wolframite-type manganese molybdate (elements: metals) was studied in r2SCAN+U, where its energy of the cheapest swap of two unlike atoms equals 2.39 eV.
Within r2SCAN+rVV10, the potassium lithium sulfide KLiS (P4/nmm, No. 129) (elements: metals) is found to have an energy of the cheapest swap of two unlike atoms of 2.23 eV.
VReOF<sub>5</sub>·4H<sub>2</sub>O (P2<sub>1</sub>, No. 4) was studied in r2SCAN+U+rVV10, where its energy of the cheapest swap of two unlike atoms equals 0.11 eV.
intermetallic HfTa<sub>3</sub>Ga<sub>2</sub> (Fmm2, No. 42) was studied in r2SCAN, where its energy of the cheapest swap of two unlike atoms equals -0.07 eV.
the hafnium germanide HfGe (Immm, No. 71) was studied in r2SCAN, where its energy of the cheapest swap of two unlike atoms equals 4.20 eV.
Within r2SCAN, the copper magnesium indium sulfide Cu<sub>2</sub>MgIn<sub>2</sub>S<sub>5</sub> (I-42d, No. 122) (elements: metals) is found to have an energy of the cheapest swap of two unlike atoms of 0.31 eV.
Within r2SCAN, PaGeAs (I4/mmm, No. 139) is found to have an energy of the cheapest swap of two unlike atoms of 0.85 eV.
intermetallic EuRuIn<sub>5</sub> (P4/mmm, No. 123) was studied in r2SCAN, where its energy of the cheapest swap of two unlike atoms equals 2.35 eV.
Within r2SCAN, intermetallic Ta<sub>2</sub>W<sub>5</sub> (R-3m, No. 166) is found to have an energy of the cheapest swap of two unlike atoms of 0.00 eV.
Within r2SCAN+rVV10, LaRhS3 (Pnma) is found to have an energy of the cheapest swap of two unlike atoms of 3.87 eV.
Within r2SCAN, intermetallic Lu<sub>2</sub>Fe<sub>3</sub>Al (R-3m, No. 166) is found to have an energy of the cheapest swap of two unlike atoms of 0.20 eV.
Within r2SCAN, La2TiO5 (Pnma) is found to have an energy of the cheapest swap of two unlike atoms of 3.15 eV.
Within r2SCAN, Cu<sub>2</sub>MgSiSe<sub>3</sub>S (Pmn2<sub>1</sub>, No. 31) (elements: metals) is found to have an energy of the cheapest swap of two unlike atoms of 0.25 eV.
Within r2SCAN, the platinum germanide Pt<sub>2</sub>Ge<sub>5</sub> (C2/c, No. 15) is found to have an energy of the cheapest swap of two unlike atoms of 1.16 eV.
Within r2SCAN, intermetallic Mn<sub>2</sub>Ru<sub>3</sub>Al<sub>4</sub> (P-3m1, No. 164) is found to have an energy of the cheapest swap of two unlike atoms of -0.51 eV.
Within r2SCAN, the scandium tin telluride Sc<sub>4</sub>SnTe<sub>4</sub> (C2/m, No. 12) (elements: metals) is found to have an energy of the cheapest swap of two unlike atoms of 0.76 eV.